1. gaseous BHEt, name: ethylhydridoboron: B2GP-PLYP-D3(BJ)//ωB97X-D3(BJ) (remark: not checked against measurements; a ground state's spin is unsure) electron affinity (adiabatic) 0.03 eV, VDE (anion) 0.28 eV
2. In-Ga-Zn oxide (amorphous, 1:1:4 metal atomic ratio), O atom (of a hydroxyl; neighbours Ga at 1.88 Å (which has 4 O), Zn at 2.05 Å (5 O), Zn at 2.24 Å (5 O); H at 1.010 Å; 1.01 Å from the defect) at interstitial H (charge +1; as a hydroxyl; nearest metals Zn at 2.3 Å, Ga at 2.4 Å, Ga at 2.7 Å, Zn at 2.8 Å and Zn at 3.2 Å): LAK ΔSCF on r2SCAN geometries (remark: a learned potential made the glass; includes a lasting rearrangement of the glass; without the cell's charged background, about 0.2 eV higher per unit of positive charge) O 1s core-level binding energy shift relative to the O average in the defect-free film 1.66 eV
3. InGaZnO₄ in a low-density amorphous state at 5.24 g/cm³, Zn atom (bonded to 5 O; 3.95 Å from the defect) at an O vacancy holding one H (charge -1; as H on metal; the missing O was bonded to 2 In, 1 Ga and 1 Zn; nearest metals Zn at 1.8 Å, Ga at 1.9 Å, In at 2.0 Å, In at 2.6 Å and In at 3.8 Å): r²SCAN (remark: not checked against measurements; a learned potential made the glass; it may ionize in a larger cell; metals trap two of the electrons, and in HSE06 such forms are almost never as stable as charge +1; without the cell's charged background, about 0.2 eV higher per unit of positive charge; with the core hole its sign may differ) Zn 1s XPS binding energy shift (initial-state approximation) referenced to the mean of all Zn sites in the defect-free film -0.39 eV, initial-state zinc 1s core-electron binding energy minus that of the same atom without the defect -0.06 eV
4. Hf(OMe)4 adsorbed on diamond(100)-(2×1), with one H on each dimer atom, coverage 0.99 per nm², intact: rev-vdW-DF2//r2SCAN+rVV10 (remark: not checked against measurements; counts from the monomer, though the vapour can be largely dimers) adsorbate binding energy Eb (more negative = stronger binding) -0.45 eV
5. bare platinum(111), inhibitor layer of pyridine (bound by pyridine → C5H4N* + ½ H2), 1.67 nm² surface unit cell: rev-vdW-DF2//r2SCAN+rVV10 (remark: r2SCAN+rVV10 missed its lab check on layers' densities and losses) coverage at saturation, defined by site exhaustion or by further molecules gaining over 1.1 eV less than the first 4.2 molecules per nm²
6. wurtzite Al0.67Sc0.33N with Hf on 12.5% of the cation sites and compensating vacancies on 4.17% of the cation sites, stress-free, one quasi-random Al24Sc16Hf6N48 cell: r2SCAN+rVV10 effective coordination number of Al 3.9, d_mean(Al), bond length 1.909 Å, effective coordination number of Sc 4.2, d_mean(Sc), bond length 2.106 Å, effective coordination number of Hf 4.4, d_mean(Hf), bond length 2.083 Å
7. aluminium antimonide (#216), shear displacement of 1/2[11̄0] across the (111) slip plane, shuffle-set slip, εzz = −3% (z along the slip-plane normal), with the work term for the corresponding constant stress: HSE06 on r2SCAN geometries (remark: not checked against measurements) unstable stacking-fault energy, also relaxed sideways 889 mJ/m²
8. initially bare rutile TiO₂(110) surface at HBr coverage of 5.2 nm⁻², removal of one surface atom as TiBr4(g), surface unit cell of 1.15 nm²: r2SCAN+rVV10 (remark: not checked against measurements; an upper bound; sensitive to the slab's thickness) energy cost of removal at the easiest site found, with any ligands abstracted from the surface 2.46 eV
9. H-terminated Ge(001)-(2×1) under +1.5% biaxial strain, reaction H* + H* → H2(g) (recombinative desorption; both atoms leave one Ge atom) with both atoms from the first of two neighbouring top atoms that aren't dimerised (GeH-H and GeH-H), surface cell area 2.64 nm²: RPBE//r2SCAN+rVV10 (remark: not checked against measurements; includes a rearrangement after desorption) energy of desorption of the gaseous product -0.33 eV
10. TiO₂ in the rutile structure with Ge occupying 1 of the Ti sites in 8 formula units, commensurately strained (110) film on MoO₂, single Cm domain at 0 K, indexed on the ideal rutile cell with a ≤ b, fixed-strain boundary conditions: GGA-PBEsol (remark: the same calculation in r2SCAN+rVV10 missed its lab check; for one orientation of the dopants; the cell is polar, so this may be a frozen ferroelectric's response; undoped rutile TiO2 comes out much too soft) minimum principal static relative permittivity 38.6, second-largest eigenvalue of the total (electronic + ionic) dielectric tensor 71.2, maximum principal static relative permittivity 80.9
11. Si vacancy near the interface of HfO2/SiO2 on Si0.75Ge0.25(001) strained to Si, 1.7 Å into the Si0.75Ge0.25 from interface 1, the upper (001) face of Si0.75Ge0.25 against SiO2, at a site bonded to 1 Ge + 3 Si: HSE06 (remark: one site in one model; a nearby site is lower; a lower state of another sort isn't counted; includes a wider rearrangement of the stack; not converged with the cell's size; an unsure charge correction; this method missed its lab check) ε(0/-4) − E_VBM, Si₀.₇₅Ge₀.₂₅ 0.09 eV, (0/-4) charge transition level below the CBM of Si₀.₇₅Ge₀.₂₅ 0.82 eV, thermodynamic transition level ε(0/-4) relative to the valence band maximum of amorphous SiO₂ 4.31 eV, thermodynamic transition level (0/-4), energy below the conduction band minimum of amorphous SiO₂ 3.16 eV, thermodynamic transition level ε(0/-4) relative to the valence band maximum of amorphous HfO₂ 3.55 eV, thermodynamic transition level (0/-4), energy below the conduction band minimum of amorphous HfO₂ 2.00 eV
12. hcp Ru (101̄1)[12̄10] symmetric tilt grain boundary containing Ge, 1 solute atom per 0.66 nm²: r²SCAN (remark: only its sign was checked against measurements) Rice-Wang ΔW_sep per solute, most favorable free-surface site on either side of the fracture (< 0 embrittling) -1.39 eV, ΔW_sep (solute at its lowest-energy fracture-surface site) -0.34 J/m²
13. gaseous MoH2F3, name: trifluorodihydridomolybdenum: CCSD(T)//ωB97X-D3(BJ) (remark: not checked against measurements) VIE 9.70 eV, AIE (cation rearranges) 8.86 eV, electron affinity (adiabatic) 2.22 eV, VDE (anion) 3.46 eV
14. [VCl₆]⁻(aq), octahedral structure, 2S + 1 = 1: ωB97M-V/SMD//B3LYP-D4 with no outer waters q_IAO(V) 1.05 e, mean IAO charge of the coordinated chlorine atoms -0.34 e
15. hydroxylated alpha-Al₂O₃ (0001) carrying 15.3 × 10¹⁴ bridging OH/cm², band of the rock of SiH3 bonded to O (mixed with the bend of OH bonded to two Al; the higher in wavenumber of 2 such; one mode per cell) at the reacting site after the step O-H* + SiH3(NSi2H6) → O-SiH3* + disilazane, 1.4 nm² supercell: r2SCAN+rVV10 (remark: not checked against measurements; the product may have lower forms) infrared intensity per cell for polarization perpendicular to the surface 0.0 km/mol
16. Ga₂O₃ with an amorphous structure, Ga atom (bonded to 4 O at 1.82 to 1.83 Å), quenched, defect-free, sample ID 3: r²SCAN (remark: such values missed their lab check; a learned potential made the glass) ⁷¹Ga C_Q -7.5 MHz, EFG tensor asymmetry 0.27
17. In-Ga-Zn oxide (amorphous, 2:1:1 metal atomic ratio), O atom (bonded to 3 In and 1 Zn; 3.45 Å from the defect) at an O vacancy (charge +2; the missing O was bonded to 2 In, 1 Ga and 1 Zn; nearest metals Zn at 2.2 Å, Ga at 2.4 Å, In at 2.4 Å, In at 2.6 Å and Zn at 3.5 Å): r²SCAN (remark: such values missed their lab check; a learned potential made the glass) C_Q(¹⁷O) 2.04 MHz, EFG tensor asymmetry 0.14
18. interstitial O in amorphous In-Zn oxide (In:Zn = 2:1), mean over sites, Fermi level at the conduction band minimum, against ½O2: HISS (remark: a learned potential made the glass; not checked against measurements, and a related check on crystals missed) defect formation energy, q = 0 0.63 eV, defect formation energy, q = -2 -1.29 eV
19. gaseous InCl2(NHtBu), name: (tert-butylamido)dichloroindium: ωB97M-V//ωB97X-D3(BJ) nitrogen 2p content of the orbital vacated by vertical electron removal 75 %, carbon 2p content of the orbital vacated by vertical electron removal 10 %, rms radius of the hole orbital for vertical ionization 1.6 Å
20. w-AlN:Ga with Ga at 16.7% of cation sites, σ = 0, single SQS configuration, Al₄₀Ga₈N₄₈: GGA-PBEsol (remark: the same calculation in r2SCAN+rVV10 missed its lab check) εxx^∞ (x ⊥ c) 4.73, ε∞,∥ 4.94
21. S-site I in free-standing 1T-SnS₂ single layer: r2SCAN+rVV10 (remark: such values missed their lab check) (1+/0) level relative to the valence band maximum 1.52 eV, (1+/0) level's depth below the conduction band minimum 0.43 eV, CTL (+1/0) w.r.t. vacuum -5.59 eV
22. polar o-phase (Pca21) ZrO₂ (010) film with 6 layers of metal ions and vacuum on both sides, clean slab at +1.5% equibiaxial strain, polar axis along [001]: one-shot HSE06 on r2SCAN+rVV10 orbitals and geometries (remark: not checked against measurements; it may have no barrier to the lower form; only metastable) γ_surf (mean of both faces, relative to the equally strained crystal) 1.67 J/m², energy with respect to strain-free monoclinic bulk (P21/c) 563.5 meV per cation
23. OsAl (Pm-3m): HSE06 (remark: not checked against measurements) G/A (ballistic) across (001) 1.25 ×10¹⁵ S/m², G/A (ballistic) across (110) 1.35 ×10¹⁵ S/m², G/A (ballistic) across (111) 1.37 ×10¹⁵ S/m², ballistic conductance per area, mean over all planes 1.33 ×10¹⁵ S/m²
24. rock-salt TiN (Fm-3m), In on Ti's site next to a vacancy of Ti, in the lowest form on its migration path: GGA-PBEsol (remark: a rival form or path lies close; not checked against measurements) V_rel 3.8 Å^3